First-principles data

| crystal | symmetry | case | theory | remark | result |
|---|---|---|---|---|---|
| LaYbO3 (perovskite) | - | Pnma structure fully optimized at 0 GPa, pseudocubic axes chosen so that a ≤ b ≤ c | LDA | the same calculation in PBEsol on the r2SCAN+rVV10 structure missed its lab check | high-frequency dielectric constant along a 4.52; ε∞ (E ∥ b) 4.75; ε∞ along c 4.75 |
| gas-phase dissociative ionization e⁻ + InMe(tBu) → In(tBu) + CH3⁺ + 2 e⁻ | - | - | B2GP-PLYP-D3(BJ)//ωB97X-D3(BJ) | not checked against measurements | thermochemical onset at 0 K 10.84 eV |
| bare Pt(111) surface | - | one impact of a neutral 6.8 eV Xe atom, 30° off-normal incidence, aimed along a line 0.68 Å from one top-layer Pt atom and 1.95 Å from another, substrate temperature 0 K, depths relative to the highest substrate atom, negative above it | r2SCAN molecular dynamics | one trajectory, not a mean | slab KE at t = 132.2 fs 2.47 eV; slab KE at t = 168.2 fs 2.35 eV; slab KE at t = 204.2 fs 1.67 eV; slab KE at t = 240.2 fs 1.60 eV; slab KE at t = 276.2 fs 1.66 eV; slab KE at t = 312.2 fs 1.95 eV |
| CH3CHCHCCH(ads) → CH3CCHCCH(ads) + H(ads) on IrAl(110) with mixed Al/Ir termination | - | - | harmonic transition-state theory on optB88-vdW//rev-vdW-DF2 | the same calculation in rev-vdW-DF2 missed its lab check on barriers | log10 k_fwd (s⁻¹) at 200 °C 6.3; log10 k_fwd (s⁻¹) at 300 °C 7.6; log10 k_fwd (s⁻¹) at 400 °C 8.5; log10 of the backward rate constant in site⁻¹ s⁻¹ at 300 °C and unit coverages 4.6; log10 of the reaction probability per incident gas molecule at 300 °C 0.0 |
| one additional O atom incorporated in an amorphous W2C matrix | - | mean of the model structures | r2SCAN | not checked against measurements; an unconverged hop may be higher; a learned potential made the glass | zero-point correction to the activation energy of permeation (from triplet O2 gas) 0.03 eV; zero-point correction to the activation energy of diffusion -0.02 eV |
| Ni3Si | Pm-3m | Ni on Si's site paired with one Si vacancy | r2SCAN | not checked against measurements; uses lower magnetic states in which it wasn't relaxed | activation volume for migration 2.6 Å3; Vineyard prefactor 76 THz; absolute value of the saddle-point imaginary phonon frequency 3.8 THz |
| gaseous WOF4(AsH3) | - | name: (arsine)tetrafluorooxotungsten | ωB97M-V//ωB97X-D3(BJ) | not checked against measurements | vertical ionization energy 11.29 eV; adiabatic ionisation energy 9.70 eV; electron affinity (vertical) 1.60 eV; adiabatic electron affinity 2.25 eV; vertical photodetachment energy of the anion 2.87 eV |
| the aqueous cleavage of the Si-N bond of Si(OSiH3)(NH2)2-NHSiH3 (a cluster model of silicon oxynitride) by HF | - | 3 further explicit waters, etchant at 1 mol/L, associative path | ωB97M-V/SMD//B3LYP-D4 | this method missed its lab check; probably overstates the barrier, as another protonated group would leave first; ωB97M-V's Si-N barriers are far below those from measured etch rates | Gibbs energy of activation at 25 °C taken as the largest increase from the reactants or any preceding minimum 68.4 kJ/mol; common logarithm of the transition-state theory (TST) rate per bond per second in 1 molar etchant at 25 °C 0.8; decimal logarithm of the second-order Eyring rate coefficient per bond in dm³ mol⁻¹ s⁻¹ at 25 °C and infinite dilution 8.1 |
| the reaction NH2* → NH* + H* on Mo/N-terminated β-Mo2N(001) | - | - | RPBE//rev-vdW-DF2 | - | activation barrier relative to the adsorbed reactant 1.25 eV |
| the gas-phase dissociative electron attachment e⁻ + TaCl4(OSiH3) → TaCl3(OSiH3)⁻ + Cl | - | - | B2GP-PLYP-D3(BJ)//ωB97X-D3(BJ) | not checked against measurements | thermochemical onset at 0 K 2.33 eV |
| Si dangling bond backed by two O and one Si near the SiO2/Si(110) interface | - | 1.4 Å into the amorphous SiO2 from interface 1, total charge 0, reaction: Si• + HCl → Si-Cl + H | r2SCAN + transition-state theory with a kT/h prefactor | one path at one site in one model; not checked against measurements | common logarithm of the forward rate coefficient in s⁻¹, with zero-point correction, at 125 °C 6.9; common logarithm of the forward rate coefficient in s⁻¹, with zero-point correction, at 400 °C 9.6; log10 of the ZPE-corrected reverse rate constant in s⁻¹ at 125 °C 4.5; log10 of the ZPE-corrected reverse rate constant in s⁻¹ at 400 °C 8.2 |
| non-crystalline Ga2O3 | - | Ga atom (bonded to 5 O; 3.80 Å from the defect) at an O vacancy (charge +2; the missing O was bonded to 3 Ga; nearest metals Ga at 2.3 Å, Ga at 2.4 Å, Ga at 2.7 Å, Ga at 3.0 Å and Ga at 3.3 Å) | LAK on r2SCAN geometries | such values missed their lab check; a learned potential made the glass | ⁷¹Ga C_Q -18.1 MHz |
| Si(100)-(2×1), with one F on each dimer atom | - | etch step F2(g) → F (on a further Si and a further Si) + F (on its neighbour Si), with the surface's Si-Si parted (the first reaction of F2 near the Si-Si dimer bond of (*Ge)(*Si)(*SiF)SiF; Ge in place of one of the site's Si neighbours), 1.18 nm² cell | RPBE//r2SCAN+rVV10 | not checked against measurements | ΔE_ads before reaction (negative if bound) 0.27 eV; product energy with respect to the separated reactants -5.67 eV |
| zinc-blende gallium monoarsenide | No. 216 | Fe interstitial, charge q = 0, 2S = 2, n_def = 1×10²⁰ cm⁻³ | r2SCAN + T-matrix and Boltzmann transport | this method missed its lab check; leaves out scattering by the defect's spin or reorientation | lattice contribution to thermal conductivity at 300 K including boundary scattering with Lb = 20 nm 5.75 W/(m K); lattice contribution to thermal conductivity at 300 K including boundary scattering with Lb = 100 nm 11.3 W/(m K); lattice contribution to thermal conductivity at 300 K including boundary scattering with Lb = 1000 nm 19.5 W/(m K) |
| gas-phase electron-impact dissociative ionization MoO2I2 + e⁻ → O⁺ + MoOI2 + 2e⁻ | - | - | CCSD(T)//ωB97X-D3(BJ) | not checked against measurements; a large triples correction | thermochemical onset at 0 K 19.63 eV |
| intermetallic LaHg3 | No. 194 | DFT-r2SCAN optimised crystal structure | r2SCAN + Boltzmann transport with a constant mean free path | this method missed its lab check; the mean Hall coefficient's sign depends on the scattering that is assumed; the bands' parts of the mean Hall coefficient nearly cancel, so unequal scattering could change even its sign | weak-field ordinary Hall coefficient at 295 K with the magnetic field along the a axis -0.461 ×10⁻¹⁰ m³/C; weak-field ordinary Hall constant at 295 K for a c-axis field (positive if hole-like) 1.51 ×10⁻¹⁰ m³/C; low-field ordinary Hall constant at 295 K, averaged over field directions (positive if hole-like) 0.195 ×10⁻¹⁰ m³/C |